Computed values

Task: estimate the B3LYP-D4/C-PCM result for the Ge–H bond of Ge(SiH3)3–H, a SiGe cluster model, cleaved by water with NH3 assisting, in water (direct mechanism with no adduct intermediate, 3 additional explicit waters, etchant concentration 1 mol/L) (remark: this method missed its lab check; ωB97M-V's barriers for Ge and SiGe are far above those from measured etch rates).
Answer: ΔG at 25 °C from the lower to the upper of the two points defining the ωB97M-V barrier 142.5 kJ mol⁻¹

Task: estimate the B3LYP-D4/C-PCM result for the splitting of the Si–O linkage of Si(NH2)(OH)2-OSiH3 (a molecular model of silicon oxynitride) by the H2PO4⁻ anion in aqueous media (with 3 extra explicit water molecules and 1 M etchant, via an associative route) (remark: this method missed its lab check; probably overstates the barrier, as another protonated group would leave first).
Answer: ΔG at 25 °C from the lower to the upper of the two points defining the ωB97M-V barrier 61.6 kJ mol⁻¹

Task: estimate the B3LYP-D4/C-PCM result for breaking of the Si–O bond in the SiO2 model compound Si(OSiH3)2F-OSiH3 by ethanoic acid under aqueous conditions (with 3 extra explicit water molecules and 1 M etchant, via an associative route) (remark: this method missed its lab check).
Answer: ΔG at 25 °C from the lower to the upper of the two points defining the ωB97M-V barrier 86.6 kJ mol⁻¹

Task: estimate the B3LYP-D4/C-PCM result for the wet chemical oxidation of the Cd-Se bond in CdSe (cluster model Cd(OH)(H2O)2-SeH) by aqueous Br2 (3 additional explicit water molecules, 1 M etchant, stepwise oxidation) (remark: this method missed its lab check; rough, as its top isn't a saddle; the metal has fewer neighbors than in many solids, so may react far more easily than its film; the metal may hold too few waters; ωB97M-V's barriers on metals are below measured ones).
Answer: ΔG at 25 °C from the lower to the upper of the two points defining the ωB97M-V barrier 10.2 kJ mol⁻¹

Task: estimate the B3LYP-D4/C-PCM result for the aqueous cleavage of the Si-Sb bond of Si(OH)3-SbH2 (a cluster model of antimony-doped silicon) by F⁻ (3 further explicit waters, etchant at 1 mol/L, associative path) (remark: this method missed its lab check).
Answer: ΔG at 25 °C from the lower to the upper of the two points defining the ωB97M-V barrier 52.8 kJ mol⁻¹

Q: What does B3LYP-D4/C-PCM give for the aqueous cleavage of the Si-P bond of Si(OH)3-PH2 (a cluster model of phosphorus-doped silicon) by F⁻ (with 3 extra explicit water molecules and 1 M etchant, via an associative route) (remark: this method missed its lab check)?
A: The ΔG at 25 °C from the lower to the upper of the two points defining the ωB97M-V barrier is 48.4 kJ mol⁻¹.

Task: estimate the B3LYP-D4/C-PCM result for aqueous-phase Ge–F scission of Ge(OH)3-F by HF (with 3 extra explicit water molecules and 1 M etchant, via an associative route) (remark: this method missed its lab check).
Answer: ΔG at 25 °C from the lower to the upper of the two points defining the ωB97M-V barrier 21.8 kJ mol⁻¹

Task: estimate the B3LYP-D4/C-PCM result for H3O⁺-mediated Si–O bond hydrolysis in Si(CH3)(OH)2–OSiH3 (low-k SiCOH cluster model) in aqueous solution (with 2 extra explicit water molecules and 1 M etchant, via an associative route) (remark: this method missed its lab check; probably too high, as the hydronium must stay beside the bond).
Answer: ΔG at 25 °C from the lower to the upper of the two points defining the ωB97M-V barrier 97.8 kJ mol⁻¹

Q: What does B3LYP-D4/C-PCM give for the aqueous cleavage of the Hf-O bond of Hf(OH)3-OZr(OH)3 (a cluster model of doped or mixed HfO2) by OH⁻ (3 further explicit waters, etchant at 1 mol/L, hydrolysis) (remark: this method missed its lab check; the metal has fewer neighbors than in many solids, so may react far more easily than its film; the metal may hold too few waters; ωB97M-V's barriers on metals are below measured ones; forms with a further bridge, which can be much lower, were left out)?
A: The ΔG at 25 °C from the lower to the upper of the two points defining the ωB97M-V barrier is 51.8 kJ mol⁻¹.

Task: estimate the B3LYP-D4/C-PCM result for the wet chemical oxidation of the Ge-Si bond in SiGe (cluster model Ge(SiH3)(OH)F-SiH3) by aqueous H2O2 (3 additional explicit water molecules, 1 M etchant, stepwise oxidation) (remark: this method missed its lab check; rough, as its top isn't a saddle; ωB97M-V's barriers for Ge and SiGe are far above those from measured etch rates).
Answer: ΔG at 25 °C from the lower to the upper of the two points defining the ωB97M-V barrier 69.4 kJ mol⁻¹

Q: What does B3LYP-D4/C-PCM give for hydrolysis of the Si–O bond in Si(OH)3-OSn(OH)3 (tin silicate cluster model) by water in aqueous solution (pure water, 3 explicit water molecules added, via the associative pathway) (remark: this method missed its lab check; the metal has fewer neighbors than in many solids, so may react far more easily than its film; the metal may hold too few waters; forms with a further bridge, which can be much lower, were left out)?
A: The ΔG at 25 °C from the lower to the upper of the two points defining the ωB97M-V barrier is 77.1 kJ mol⁻¹.

Task: estimate the B3LYP-D4/C-PCM result for the aqueous-phase Si–N bond cleavage of Si(OSiH3)3–NHSiH3 (silicon oxynitride cluster) by F⁻ in the presence of NH4⁺ (extra explicit H2O: 3, etchant: 1 mol/L, preassociated, mechanism: associative) (remark: this method missed its lab check; ωB97M-V's Si-N barriers are far below those from measured etch rates).
Answer: ΔG at 25 °C from the lower to the upper of the two points defining the ωB97M-V barrier 70.1 kJ mol⁻¹